Simulation summary

| formula | space group | method | n(589 nm) at 14° from the a axis | n(589 nm) at 11° from c | refractive index for 589 nm light polarised parallel to the b-axis |
|---|---|---|---|---|---|
| monoclinic Br₆CuMoRb | C2, #5 | r²SCAN+U+rVV10 shifted to the HSE06 gap | 1.69 | 1.92 | 2.10 |